At the r2SCAN+rVV10 level, SbTe3 in C2/m shows a mean atoms-in-molecules (AIM) charge on Sb of 0.31 e and a mean atoms-in-molecules (AIM) charge on Te of -0.10 e.
At the r²SCAN level, Sc4PdIn12 in Im-3m shows a mean atoms-in-molecules (AIM) charge on Sc of 1.40 e, a mean atoms-in-molecules (AIM) charge on Pd of -0.88 e and a mean atoms-in-molecules (AIM) charge on In of -0.39 e.
According to r2SCAN+U, Tl3Cd2VF9 in P-3m1 has a mean atoms-in-molecules (AIM) charge on Tl of 0.88 e, a mean atoms-in-molecules (AIM) charge on Cd of 1.50 e, a mean atoms-in-molecules (AIM) charge on V of 1.62 e and a mean atoms-in-molecules (AIM) charge on F of -0.81 e.
At the r²SCAN level, MoAlB4 in Immm shows a mean atoms-in-molecules (AIM) charge on Mo of 0.89 e, a mean atoms-in-molecules (AIM) charge on Al of 2.40 e and a mean atoms-in-molecules (AIM) charge on B of -0.82 e.
At the r2SCAN+rVV10 level, K2NaSnAs2 in Ibam shows a mean atoms-in-molecules (AIM) charge on K of 0.75 e, a mean atoms-in-molecules (AIM) charge on Na of 0.79 e, a mean atoms-in-molecules (AIM) charge on Sn of 0.45 e and a mean atoms-in-molecules (AIM) charge on As of -1.37 e.
According to r²SCAN, Sc4Ni2C5 in Pmm2 has a mean atoms-in-molecules (AIM) charge on Sc of 1.72 e, a mean atoms-in-molecules (AIM) charge on Ni of -0.23 e and a mean atoms-in-molecules (AIM) charge on C of -1.28 e.
At the r²SCAN level, La4IrPt2 in C2/m shows a mean atoms-in-molecules (AIM) charge on La of 1.32 e, a mean atoms-in-molecules (AIM) charge on Ir of -1.88 e and a mean atoms-in-molecules (AIM) charge on Pt of -1.70 e.
At the r²SCAN level, Pb4IF7 in Cmcm shows a mean atoms-in-molecules (AIM) charge on Pb of 1.56 e, a mean atoms-in-molecules (AIM) charge on I of -0.66 e and a mean atoms-in-molecules (AIM) charge on F of -0.80 e.
At the r²SCAN level, ZrMn2CP in Cmcm shows a mean atoms-in-molecules (AIM) charge on Zr of 1.90 e, a mean atoms-in-molecules (AIM) charge on Mn of 0.58 e, a mean atoms-in-molecules (AIM) charge on C of -1.76 e and a mean atoms-in-molecules (AIM) charge on P of -1.32 e.
At the r2SCAN+rVV10 level, RbAuPuS3 in Cmcm shows a mean atoms-in-molecules (AIM) charge on Rb of 0.83 e, a mean atoms-in-molecules (AIM) charge on Au of 0.01 e, a mean atoms-in-molecules (AIM) charge on Pu of 1.91 e and a mean atoms-in-molecules (AIM) charge on S of -0.92 e.
According to r²SCAN, Y2MnPt4Ga3 in P-4m2 has a mean atoms-in-molecules (AIM) charge on Y of 1.85 e, a mean atoms-in-molecules (AIM) charge on Mn of 0.77 e, a mean atoms-in-molecules (AIM) charge on Pt of -1.39 e and a mean atoms-in-molecules (AIM) charge on Ga of 0.37 e.
At the r2SCAN+rVV10 level, K6EuBr8 in Fm-3m shows a mean atoms-in-molecules (AIM) charge on K of 0.84 e, a mean atoms-in-molecules (AIM) charge on Eu of 1.52 e and a mean atoms-in-molecules (AIM) charge on Br of -0.82 e.
At the r2SCAN+rVV10 level, Sr3GeS4 in Pmmm shows a mean atoms-in-molecules (AIM) charge on Sr of 1.51 e, a mean atoms-in-molecules (AIM) charge on Ge of 0.88 e and a mean atoms-in-molecules (AIM) charge on S of -1.35 e.
At the r²SCAN level, HfPd6Au2 in C2/m shows a mean atoms-in-molecules (AIM) charge on Hf of 1.93 e, a mean atoms-in-molecules (AIM) charge on Pd of -0.18 e and a mean atoms-in-molecules (AIM) charge on Au of -0.43 e.
At the r²SCAN level, Ba7La in Fm-3m shows a mean atoms-in-molecules (AIM) charge on Ba of 0.23 e and a mean atoms-in-molecules (AIM) charge on La of -1.50 e.
At the r2SCAN+rVV10 level, Cs5Tl2Br12 in P-1 shows a mean atoms-in-molecules (AIM) charge on Cs of 0.85 e, a mean atoms-in-molecules (AIM) charge on Tl of 1.06 e and a mean atoms-in-molecules (AIM) charge on Br of -0.53 e.
At the r²SCAN level, ordered Ta0.5Nb1.5Ru in Cmmm shows a mean atoms-in-molecules (AIM) charge on Ta of 0.02 e, a mean atoms-in-molecules (AIM) charge on Nb of 0.82 e and a mean atoms-in-molecules (AIM) charge on Ru of -1.24 e.
At the r2SCAN+rVV10 level, Dy(IO3)3·2H2O in P-1 shows a mean atoms-in-molecules (AIM) charge on Dy of 2.32 e, a mean atoms-in-molecules (AIM) charge on H of 0.63 e, a mean atoms-in-molecules (AIM) charge on I of 2.72 e and a mean atoms-in-molecules (AIM) charge on O of -1.18 e.
According to r²SCAN, La2TiIr3P4 in P-4m2 has a mean atoms-in-molecules (AIM) charge on La of 1.58 e, a mean atoms-in-molecules (AIM) charge on Ti of 1.39 e, a mean atoms-in-molecules (AIM) charge on Ir of -0.77 e and a mean atoms-in-molecules (AIM) charge on P of -0.56 e.
At the r²SCAN level, CrHfN2 in R-3m shows a mean atoms-in-molecules (AIM) charge on Cr of 1.45 e, a mean atoms-in-molecules (AIM) charge on Hf of 2.17 e and a mean atoms-in-molecules (AIM) charge on N of -1.81 e.
At the r²SCAN level, BaSbF7 in P-1 shows a mean atoms-in-molecules (AIM) charge on Ba of 1.77 e, a mean atoms-in-molecules (AIM) charge on Sb of 3.41 e and a mean atoms-in-molecules (AIM) charge on F of -0.74 e.
At the r2SCAN+U+rVV10 level, C2H14F4N2O2V in P-1 shows a mean atoms-in-molecules (AIM) charge on N of -1.16 e, a mean atoms-in-molecules (AIM) charge on H of 0.34 e, a mean atoms-in-molecules (AIM) charge on V of 2.22 e, a mean atoms-in-molecules (AIM) charge on C of 0.28 e, a mean atoms-in-molecules (AIM) charge on O of -1.08 e and a mean atoms-in-molecules (AIM) charge on F of -0.77 e.
At the r2SCAN+U+rVV10 level, CrN6H18I7 in C2/m shows a mean atoms-in-molecules (AIM) charge on Cr of 1.79 e, a mean atoms-in-molecules (AIM) charge on N of -1.20 e, a mean atoms-in-molecules (AIM) charge on H of 0.43 e and a mean atoms-in-molecules (AIM) charge on I of -0.32 e.
According to r2SCAN+rVV10, KSnBrF2 in P21/m has a mean atoms-in-molecules (AIM) charge on K of 0.87 e, a mean atoms-in-molecules (AIM) charge on Sn of 1.51 e, a mean atoms-in-molecules (AIM) charge on Br of -0.75 e and a mean atoms-in-molecules (AIM) charge on F of -0.81 e.